We ran PBEsol with the coupling to phonons on Sc2SbO (space group #59) (remark: relaxed again into space group P4/nmm) and found that its γ is 4.92 mJ/(mol K²).

We ran PBEsol with the coupling to phonons on Y3Ge2 (space group #127) and found that its γ is 18.85 mJ/(mol K²).

We ran PBEsol with the coupling to phonons on Ti2GeN (space group #194) and found that its γ is 6.12 mJ/(mol K²).

When AlY2S (space group #63) is calculated with PBEsol with the coupling to phonons, the γ is 6.15 mJ/(mol K²).

When Pt3La2Si (space group #25) is calculated with PBEsol with the coupling to phonons, the γ is 11.74 mJ/(mol K²).

We ran PBEsol with the coupling to phonons on GaSc3N2 (space group #194) and found that its γ is 8.20 mJ/(mol K²).

We ran PBEsol with the coupling to phonons on Pt7Sb (space group #225) and found that its γ is 38.64 mJ/(mol K²).

We ran PBEsol with the coupling to phonons on ZrScN2 (space group #166) and found that its γ is 3.32 mJ/(mol K²).

We ran PBEsol with the coupling to phonons on InZr3N2 (space group P63/mmc) and found that its γ is 11.70 mJ/(mol K²).

When NbLaSi3 (space group #107) is calculated with PBEsol with the coupling to phonons, the γ is 11.67 mJ/(mol K²).

We ran PBEsol with the coupling to phonons on AgYSi (space group #189) and found that its γ is 1.29 mJ/(mol K²).

When La6In2O (space group Fm-3m) is calculated with PBEsol with the coupling to phonons, the γ is 40.83 mJ/(mol K²).